Relaxed structures from a DFT study of interstitial Zn at the Ga core of the Lomer edge dislocation in GaP (F-43m)

They can include metastable forms and reference structures, such as a clean host or a free molecule. Learned potentials proposed many of the starting structures, and made any amorphous part.

The defect in the dipole's cell (Ga280P280Zn), relaxed in r2SCAN:
561
Lattice="19.1433 -19.3605 -1.9294 19.1434 19.3605 1.9258 0 0 15.4207" pbc="T T T"
Ga 11.421 -1.084 -0.054
Ga 19.149 -17.303 0.002
P 17.352 -15.863 0.002
P 21.163 -15.92 0.002
Ga 19.648 -11.763 0.002
Ga 23.49 -11.811 -0.003
Ga 15.904 -11.659 0.003
Ga 12.147 -11.496 0.003
P 25.495 -10.473 -0.001
P 21.59 -10.39 0.001
P 17.813 -10.323 0.002
P 10.21 -10.241 0.003
P 14.075 -10.246 0.002
Ga 8.289 -6.403 0.003
Ga 12.118 -6.396 0
Ga 15.864 -6.284 0
Ga 19.596 -6.219 0.001
Ga 23.455 -6.218 0
Ga 27.379 -6.145 -0.001
Ga 31.316 -6.143 0
P 10.201 -5.146 0.002
P 6.45 -5.016 0.006
P 13.942 -4.991 -0.003
P 17.663 -4.833 0.002
P 21.477 -4.83 0.001
P 25.36 -4.78 0
P 33.333 -4.78 0.001
P 29.347 -4.668 0
Ga 8.904 -1.138 -0.034
Ga 15.137 -0.779 0.009
Ga 1.402 -0.73 0.007
Ga 18.979 -0.715 0.004
Ga 22.852 -0.674 0.002
Ga 35.835 -0.677 0.001
Ga 26.791 -0.58 0.001
Ga 31.904 -0.581 0
Ga 5.141 -0.9 0.073
P 7.156 0.377 0.129
P 18.768 -18.649 1.93
Ga 17.575 -14.501 1.93
Ga 21.385 -14.55 1.928
P 23.398 -13.207 1.927
P 19.533 -13.132 1.93
P 15.831 -12.984 1.93
Ga 14.065 -8.952 1.929
Ga 17.816 -8.98 1.929
Ga 21.597 -9 1.928
Ga 25.485 -9.043 1.925
Ga 10.21 -8.949 1.93
P 8.275 -7.69 1.931
P 12.14 -7.684 1.929
P 15.939 -7.603 1.927
P 19.691 -7.587 1.929
P 23.534 -7.622 1.929
P 27.418 -7.581 1.927
Ga 10.205 -3.852 1.917
Ga 6.568 -3.697 1.925
Ga 13.814 -3.658 1.908
Ga 17.475 -3.478 1.931
Ga 21.297 -3.457 1.93
Ga 25.229 -3.382 1.928
Ga 33.461 -3.382 1.929
Ga 29.345 -3.236 1.928
P 8.451 -2.4 1.922
P 11.927 -2.356 1.894
P 15.512 -2.117 1.932
P 19.3 -2.066 1.931
P 23.156 -2.037 1.93
P 35.532 -2.039 1.93
P 27.155 -1.933 1.929
P 31.536 -1.933 1.928
Ga 7.83 1.825 1.95
Ga 12.538 1.848 1.931
Ga 3.858 2.005 1.93
Ga 16.543 2.022 1.926
Ga 20.405 2.061 1.928
Ga 24.185 2.12 1.929
Ga 34.516 2.12 1.927
Ga 27.703 2.577 1.928
Ga 31.001 2.577 1.928
P 10.197 2.933 1.91
P 5.966 3.323 1.929
P 14.436 3.331 1.921
P 18.393 3.444 1.929
P 22.207 3.496 1.929
P 25.764 3.777 1.929
P 32.94 3.779 1.928
P 29.352 4.125 1.928
Ga 8.266 7.375 1.894
Ga 12.192 7.426 1.919
Ga 16.087 7.567 1.936
Ga 19.918 7.597 1.932
Ga 23.661 7.699 1.93
Ga 27.419 7.863 1.929
P 10.213 8.856 1.924
P 14.093 8.922 1.942
P 17.982 8.979 1.935
P 21.751 9.034 1.931
P 25.489 9.111 1.93
Ga 16.097 13.145 1.932
Ga 19.942 13.124 1.932
Ga 23.676 13.055 1.932
P 18.071 14.526 1.932
P 21.869 14.499 1.937
P 4.837 -2.196 1.991
Ga 15.857 -6.278 3.849
P 10.209 -5.129 3.85
P 13.94 -4.979 3.84
Ga 10.2 4.4 3.83
Ga 14.266 4.715 3.847
P 8.248 5.946 3.846
P 12.165 5.952 3.84
Ga 10.206 10.3 3.848
Ga 19.156 -17.301 3.857
P 17.356 -15.863 3.857
P 21.17 -15.919 3.857
Ga 19.647 -11.762 3.857
Ga 23.488 -11.812 3.854
Ga 15.903 -11.657 3.857
Ga 12.146 -11.495 3.857
P 25.494 -10.476 3.855
P 21.59 -10.39 3.856
P 17.812 -10.32 3.858
P 10.21 -10.239 3.858
P 14.074 -10.244 3.857
Ga 8.301 -6.394 3.855
Ga 12.119 -6.388 3.853
Ga 19.596 -6.219 3.857
Ga 23.455 -6.22 3.857
Ga 27.379 -6.145 3.855
Ga 31.314 -6.142 3.854
P 6.463 -5.009 3.854
P 17.662 -4.834 3.857
P 21.477 -4.832 3.857
P 25.359 -4.781 3.856
P 33.334 -4.779 3.856
P 29.346 -4.668 3.855
Ga 8.987 -1.165 3.864
Ga 11.409 -1.149 3.86
Ga 5.29 -0.798 3.87
Ga 15.101 -0.776 3.858
Ga 1.445 -0.72 3.858
Ga 18.958 -0.71 3.855
Ga 22.841 -0.672 3.856
Ga 35.854 -0.674 3.855
Ga 26.787 -0.579 3.856
Ga 31.91 -0.579 3.855
P 7.389 0.506 3.87
P 13.005 0.525 3.852
P 3.493 0.663 3.86
P 16.91 0.673 3.854
P 20.784 0.715 3.856
P 24.665 0.786 3.856
P 34.034 0.787 3.855
P 28.231 1.296 3.855
P 30.471 1.297 3.856
Ga 6.146 4.71 3.854
Ga 18.171 4.813 3.854
Ga 21.985 4.858 3.856
Ga 25.665 5.099 3.856
Ga 33.04 5.101 3.856
Ga 29.353 5.372 3.856
P 16.159 6.157 3.853
P 20.026 6.226 3.856
P 23.73 6.373 3.857
P 27.423 6.58 3.856
P 31.283 6.582 3.856
Ga 14.081 10.338 3.863
Ga 17.959 10.361 3.862
Ga 21.737 10.37 3.859
Ga 25.494 10.403 3.858
P 16.029 11.75 3.863
P 23.613 11.742 3.859
P 12.136 11.783 3.858
P 19.862 11.764 3.862
Ga 22.03 15.83 3.881
Ga 18.245 15.901 3.859
P 20.238 17.282 3.863
P 18.768 -18.649 5.784
Ga 21.384 -14.55 5.784
Ga 17.575 -14.501 5.784
P 23.397 -13.206 5.785
P 19.534 -13.132 5.784
P 15.832 -12.983 5.784
Ga 17.811 -8.975 5.784
Ga 21.599 -9.003 5.785
Ga 25.491 -9.05 5.787
Ga 10.213 -8.945 5.784
Ga 14.065 -8.947 5.784
P 8.281 -7.683 5.784
P 12.141 -7.676 5.784
P 15.934 -7.593 5.783
P 19.692 -7.589 5.783
P 23.537 -7.627 5.785
P 27.419 -7.582 5.783
Ga 10.207 -3.86 5.785
Ga 6.571 -3.707 5.786
Ga 13.833 -3.689 5.784
Ga 17.473 -3.476 5.783
Ga 21.294 -3.455 5.783
Ga 25.229 -3.382 5.783
Ga 33.466 -3.381 5.782
Ga 29.347 -3.236 5.783
P 8.444 -2.417 5.786
P 11.957 -2.402 5.784
P 4.894 -2.141 5.788
P 15.506 -2.119 5.782
P 19.295 -2.063 5.782
P 23.153 -2.036 5.783
P 35.542 -2.037 5.782
P 27.155 -1.932 5.783
P 31.541 -1.932 5.783
Ga 7.849 1.832 5.787
Ga 12.564 1.839 5.78
Ga 3.87 2.013 5.786
Ga 16.54 2.02 5.781
Ga 20.399 2.062 5.783
Ga 24.182 2.121 5.783
Ga 34.52 2.121 5.782
Ga 27.702 2.577 5.783
Ga 31.001 2.577 5.783
P 10.208 2.971 5.79
P 5.976 3.326 5.785
P 14.436 3.334 5.78
P 18.387 3.445 5.782
P 22.202 3.496 5.783
P 25.762 3.776 5.783
P 32.941 3.778 5.783
P 29.352 4.124 5.783
Ga 8.271 7.388 5.778
Ga 12.145 7.389 5.772
Ga 16.066 7.55 5.78
Ga 19.909 7.592 5.783
Ga 23.657 7.698 5.784
Ga 27.418 7.864 5.783
P 10.207 8.86 5.782
P 14.064 8.892 5.781
P 17.965 8.965 5.782
P 21.744 9.029 5.784
P 25.488 9.11 5.785
Ga 19.944 13.123 5.792
Ga 23.688 13.06 5.783
Ga 16.102 13.152 5.786
P 18.077 14.53 5.787
P 21.873 14.493 5.803
Ga 19.144 -17.304 7.713
P 17.35 -15.862 7.711
P 21.157 -15.918 7.712
Ga 19.649 -11.761 7.711
Ga 23.494 -11.815 7.717
Ga 15.905 -11.657 7.711
Ga 12.148 -11.494 7.711
P 25.504 -10.483 7.719
P 21.594 -10.392 7.713
P 17.813 -10.32 7.71
P 10.212 -10.238 7.711
P 14.075 -10.243 7.71
Ga 8.3 -6.396 7.715
Ga 12.119 -6.39 7.716
Ga 15.858 -6.28 7.718
Ga 19.597 -6.221 7.71
Ga 23.455 -6.219 7.71
Ga 27.38 -6.145 7.711
Ga 31.316 -6.143 7.709
P 10.208 -5.131 7.72
P 6.461 -5.011 7.717
P 13.94 -4.982 7.726
P 17.664 -4.836 7.708
P 21.477 -4.831 7.709
P 25.36 -4.781 7.71
P 33.335 -4.78 7.708
P 29.348 -4.669 7.709
Ga 8.989 -1.169 7.709
Ga 11.41 -1.152 7.709
Ga 5.285 -0.803 7.708
Ga 15.106 -0.78 7.707
Ga 1.442 -0.722 7.714
Ga 18.961 -0.713 7.71
Ga 22.842 -0.672 7.71
Ga 35.853 -0.674 7.71
Ga 26.787 -0.579 7.71
Ga 31.91 -0.579 7.71
P 7.391 0.503 7.705
P 13.007 0.524 7.708
P 3.491 0.661 7.712
P 16.914 0.671 7.707
P 20.785 0.714 7.709
P 24.666 0.786 7.71
P 34.033 0.787 7.709
P 28.231 1.296 7.71
P 30.471 1.297 7.71
Ga 10.209 4.426 7.718
Ga 6.143 4.711 7.71
Ga 14.275 4.715 7.708
Ga 18.175 4.812 7.709
Ga 21.986 4.857 7.71
Ga 25.666 5.099 7.71
Ga 33.041 5.101 7.71
Ga 29.354 5.372 7.71
P 8.248 5.947 7.718
P 12.173 5.958 7.713
P 16.163 6.159 7.709
P 20.027 6.225 7.71
P 23.731 6.373 7.71
P 27.424 6.58 7.71
P 31.284 6.582 7.71
Ga 10.206 10.302 7.711
Ga 14.078 10.333 7.7
Ga 17.955 10.353 7.706
Ga 21.742 10.372 7.709
Ga 25.5 10.406 7.71
P 16.027 11.745 7.706
P 23.62 11.745 7.71
P 12.136 11.782 7.71
P 19.858 11.753 7.709
Ga 18.257 15.904 7.712
Ga 22.068 15.868 7.713
P 20.255 17.292 7.712
P 18.734 -18.653 9.637
Ga 21.384 -14.553 9.641
Ga 17.574 -14.501 9.639
P 23.41 -13.214 9.645
P 19.534 -13.131 9.638
P 15.832 -12.982 9.638
Ga 14.066 -8.952 9.64
Ga 17.817 -8.981 9.64
Ga 21.599 -9.001 9.64
Ga 25.487 -9.042 9.641
Ga 10.21 -8.95 9.64
P 8.275 -7.691 9.64
P 12.141 -7.685 9.64
P 15.94 -7.604 9.641
P 19.692 -7.588 9.639
P 23.535 -7.621 9.637
P 27.421 -7.581 9.638
Ga 6.567 -3.701 9.647
Ga 17.48 -3.483 9.633
Ga 21.298 -3.457 9.636
Ga 25.231 -3.382 9.637
Ga 33.461 -3.384 9.636
Ga 29.346 -3.237 9.637
P 8.45 -2.402 9.65
P 4.834 -2.2 9.586
P 15.518 -2.125 9.629
P 19.302 -2.067 9.635
P 23.158 -2.038 9.636
P 35.531 -2.04 9.635
P 27.157 -1.933 9.637
P 31.537 -1.933 9.637
Ga 7.762 1.804 9.642
Ga 12.597 1.838 9.639
Ga 3.84 1.998 9.645
Ga 16.563 2.014 9.637
Ga 20.411 2.059 9.638
Ga 24.188 2.119 9.638
Ga 34.515 2.12 9.638
Ga 27.704 2.577 9.638
Ga 31.001 2.577 9.638
P 5.944 3.329 9.642
P 14.462 3.334 9.637
P 18.402 3.445 9.637
P 22.21 3.496 9.638
P 25.765 3.777 9.638
P 32.94 3.779 9.637
P 29.353 4.125 9.638
Ga 12.185 7.434 9.622
Ga 16.088 7.564 9.629
Ga 19.919 7.596 9.634
Ga 23.663 7.7 9.636
Ga 27.421 7.864 9.637
P 10.216 8.861 9.642
P 14.092 8.917 9.627
P 17.981 8.976 9.634
P 21.752 9.033 9.635
P 25.492 9.112 9.636
Ga 16.099 13.145 9.635
Ga 19.941 13.119 9.63
Ga 23.687 13.058 9.64
P 18.074 14.526 9.635
P 21.87 14.489 9.621
Ga 10.203 -3.855 9.652
Ga 13.817 -3.663 9.658
P 11.928 -2.361 9.671
P 10.223 2.952 9.651
Ga 8.285 7.373 9.662
Ga 5.127 -0.91 11.509
P 7.144 0.367 11.466
Ga 10.372 4.468 11.518
P 12.258 6.017 11.544
Ga 22.026 15.826 11.544
Ga 19.115 -17.309 11.567
P 17.332 -15.86 11.567
P 21.107 -15.916 11.568
Ga 19.65 -11.764 11.568
Ga 23.494 -11.811 11.57
Ga 15.905 -11.659 11.567
Ga 12.147 -11.496 11.568
P 25.499 -10.474 11.563
P 21.592 -10.391 11.566
P 17.815 -10.324 11.567
P 10.211 -10.241 11.568
P 14.076 -10.247 11.567
Ga 8.289 -6.404 11.568
Ga 12.118 -6.397 11.569
Ga 15.864 -6.285 11.568
Ga 19.597 -6.219 11.566
Ga 23.455 -6.218 11.566
Ga 27.38 -6.144 11.566
Ga 31.317 -6.142 11.566
P 10.201 -5.147 11.568
P 6.45 -5.017 11.567
P 13.943 -4.992 11.572
P 17.664 -4.834 11.566
P 21.477 -4.83 11.566
P 25.361 -4.78 11.565
P 33.334 -4.78 11.565
P 29.347 -4.668 11.565
Ga 8.902 -1.142 11.605
Ga 11.425 -1.091 11.617
Ga 15.153 -0.793 11.552
Ga 1.397 -0.733 11.567
Ga 18.984 -0.717 11.563
Ga 22.854 -0.675 11.564
Ga 35.834 -0.678 11.564
Ga 26.792 -0.58 11.565
Ga 31.904 -0.581 11.565
P 13.097 0.524 11.563
P 3.421 0.646 11.565
P 16.955 0.666 11.562
P 20.807 0.71 11.563
P 24.676 0.784 11.565
P 34.02 0.786 11.564
P 28.233 1.296 11.565
P 30.471 1.297 11.565
Ga 6.158 4.691 11.576
Ga 14.343 4.733 11.555
Ga 18.207 4.815 11.563
Ga 22.002 4.857 11.565
Ga 25.674 5.1 11.565
Ga 33.041 5.101 11.565
Ga 29.358 5.373 11.565
P 8.294 5.91 11.595
P 16.209 6.182 11.557
P 20.05 6.234 11.562
P 23.741 6.377 11.564
P 27.429 6.582 11.565
P 31.286 6.584 11.564
Ga 10.212 10.302 11.574
Ga 14.084 10.336 11.564
Ga 17.96 10.358 11.564
Ga 21.738 10.369 11.565
Ga 25.495 10.402 11.565
P 16.031 11.747 11.563
P 23.614 11.741 11.565
P 12.14 11.783 11.566
P 19.863 11.763 11.563
Ga 18.243 15.897 11.564
P 20.235 17.28 11.561
P 18.737 -18.652 13.498
Ga 21.378 -14.551 13.496
Ga 17.571 -14.502 13.495
P 23.394 -13.213 13.494
P 19.529 -13.132 13.496
P 15.83 -12.983 13.496
Ga 10.208 -8.951 13.496
Ga 14.067 -8.954 13.495
Ga 17.818 -8.982 13.495
Ga 21.599 -9 13.494
Ga 25.487 -9.044 13.492
P 8.273 -7.692 13.496
P 12.141 -7.688 13.495
P 15.94 -7.604 13.495
P 19.692 -7.587 13.494
P 23.535 -7.622 13.493
P 27.42 -7.581 13.493
Ga 10.191 -3.874 13.495
Ga 6.535 -3.715 13.496
Ga 13.832 -3.674 13.494
Ga 17.478 -3.478 13.494
Ga 21.298 -3.456 13.494
Ga 25.231 -3.382 13.493
Ga 33.459 -3.384 13.493
Ga 29.346 -3.237 13.493
P 8.425 -2.433 13.497
P 11.927 -2.398 13.494
P 4.837 -2.173 13.502
P 15.515 -2.117 13.495
P 19.302 -2.066 13.494
P 23.158 -2.037 13.494
P 35.527 -2.041 13.493
P 27.157 -1.933 13.493
P 31.535 -1.933 13.493
Ga 9.688 1.329 13.46
Ga 7.241 1.474 13.509
Ga 12.954 1.91 13.474
Ga 3.768 1.992 13.5
Ga 16.69 2.024 13.494
Ga 20.462 2.058 13.493
Ga 24.208 2.118 13.494
Ga 34.504 2.119 13.492
Ga 27.711 2.577 13.493
Ga 31 2.576 13.493
P 10.962 3.232 13.498
P 5.836 3.324 13.507
P 14.71 3.405 13.499
P 18.494 3.461 13.494
P 22.246 3.501 13.494
P 25.778 3.78 13.493
P 32.935 3.781 13.493
P 29.357 4.127 13.493
Ga 8.274 7.378 13.52
Ga 12.188 7.418 13.52
Ga 16.088 7.561 13.497
Ga 19.92 7.595 13.494
Ga 23.662 7.698 13.493
Ga 27.419 7.863 13.494
P 10.218 8.857 13.497
P 14.092 8.915 13.49
P 17.982 8.976 13.494
P 21.751 9.033 13.494
P 25.49 9.111 13.494
Ga 16.098 13.145 13.494
Ga 19.942 13.123 13.493
Ga 23.675 13.054 13.492
P 18.071 14.525 13.493
P 21.869 14.498 13.49
P 13.077 0.545 15.414
P 3.427 0.647 15.434
P 16.949 0.669 15.425
P 20.804 0.711 15.424
P 24.675 0.784 15.423
P 34.021 0.787 15.421
P 28.232 1.296 15.421
P 30.47 1.297 15.421
Ga 6.16 4.72 15.432
Ga 14.319 4.758 15.438
Ga 18.206 4.817 15.425
Ga 22.002 4.857 15.422
Ga 25.673 5.099 15.422
Ga 33.04 5.1 15.421
Ga 29.356 5.372 15.421
P 8.27 5.921 15.409
P 12.243 6.007 15.44
P 16.211 6.18 15.432
P 20.051 6.233 15.425
P 23.741 6.377 15.423
P 27.428 6.582 15.422
P 31.284 6.583 15.421
Ga 10.211 10.302 15.423
Ga 14.083 10.333 15.424
Ga 17.96 10.359 15.424
Ga 21.737 10.37 15.423
Ga 25.492 10.402 15.422
P 16.029 11.747 15.423
P 23.612 11.743 15.423
P 12.139 11.783 15.422
P 19.862 11.764 15.423
Ga 22.034 15.841 15.425
Ga 18.239 15.896 15.423
P 20.228 17.279 15.424
Zn 10.324 4.498 15.506
